* NiPt3Ge2 in Pmc21: r2SCAN incompressibility 173 GPa
* AlAuHf in P63/mmc, no. 194, (11-20) slab, 8.9 Å slab: r2SCAN surface energy per unit area 1.81 J m⁻²
* calcium zirconium oxide in I4/mcm, no. 140: r2SCAN0 theoretical bandgap 6.56 eV
* B4Mn3 in Immm, no. 71: N12 total magnetic moment per atom 0.76 Bohr magnetons per atom
* barium nickelate in P63mc, no. 186: HSE06 theoretical bandgap 3.12 eV
* TiSi2-type Al2Ru, vanadium-on-Ru substitution, 1 of 8 replaced: HSE06 theoretical energy of the lowest unoccupied state relative to the highest occupied state 0.000 eV, net spin magnetic moment per cell 3 μB, maximum atom-resolved spin moment 2.386 μB
* BaBiSbZn in I4/mmm, no. 139: r2SCAN V/N 31.4 Å^3/atom
* ordered BeZn0.5Cd0.5S0.5Te1.5 in C2, no. 5: PBEsol me* 0.24 m0
* β-sodium azide, (10-10) slab, 7.4 Å slab: rMS-RPBEl (remark: doubtful: it includes the strain energy of another functional's geometry) surface energy per unit area 0.37 J m⁻²
* Ni4Ti in I4/m, no. 87: MEAM (force field) lowest zone-center optical phonon frequency (negative if imaginary) 159.1 cm^-1
* Al2GaN3 in I-4m2, no. 119: SevenNet-l3i5 (machine-learned potential) V/N 11.0 Å^3/atom
* CoPd3Si4 in Pm, no. 6, Ni-on-Co substitution, 1 of 4 replaced: OFR2 D(E) averaged from about 0.4 eV below to about 0.4 eV above EF 0.277 states/eV per atom
* wolframite-type gallium tantalate, Ca-on-Ga substitution, 1 of 4 replaced: HSE06 (remark: doubtful: it includes the strain energy of another functional's geometry) substitutional energy 0.58 eV
* Ni3Ru4 in C2/m, no. 12: PET-OMat-S (machine-learned potential) (remark: without LO-TO splitting) highest optical phonon frequency at Γ 250 cm^-1
* AgCuF3 in Pnma, no. 62, (100) slab, 8.3 Å slab: PBEsol surface energy per unit area 0.27 J m⁻²
* Sn5Se6 in C2/m, (010) surface, 18.4 Å film: TM work function 4.62 eV
* Be2MgS5Zn2 in R3m, no. 160: HSE06 lattice parameter a 3.699 Å, c lattice constant 45.99 Å, density 3.048 g/cm^3, mean nearest-neighbour distance 2.219 Å, shortest interatomic distance 2.085 Å
* AgLi5O4 in C2/m, no. 12: evGW@r2SCAN median optical transition energy E_med 8.714 eV
* YTl2InBr6 in R3, Cd substituting for In, 1 in 4: PBEsol substitutional energy 1.00 eV
* wolframite-type ScTaO4 in P2/c, Hf substituting for Ta, 25% Hf: r2SCAN+D3(BJ) net spin magnetic moment per cell 1 μB, maximum atom-resolved spin moment 0.160 μB
* ordered Na0.5Li0.5O in Cm, no. 8: AM05 (remark: doubtful: the cell and its end members may not have kept one structure) ΔE_mix vs. C2/m LiO and C2/m NaO 5.776 meV/atom
* MnNi3S4 in P-43m, no. 215: HSE06 D(E) averaged from about 0.4 eV below to about 0.4 eV above EF 0.367 states/eV per atom
* KPtO6I in P312, (11-20) surface, 7.8 Å film: r2SCAN+D3(BJ)-ATM ionization energy 6.49 eV
* CuInSn in F-43m, no. 216, Ga-on-In substitution, dopant: Ga, 12.5%: PBEsol (remark: doubtful) D(E) averaged from about 0.4 eV below to about 0.4 eV above EF 0.301 states/eV per atom